First-principles data

Formula; Space group; Case; Functional; Remark; Initial-state component of the Ti 2p XPS chemical shift, referenced to titanium substituting for hafnium in the 0 charge state [eV]
hafnium(IV) silicate (HfSiO4); I4_1/amd, #141; titanium-on-hafnium substitution next to an oxygen monovacancy, charge 0, atom: Ti with 7 O at 2.02 to 2.24 Å, part of the defect; r2SCAN ΔSCF; such values missed their lab check, which had only other elements; -0.67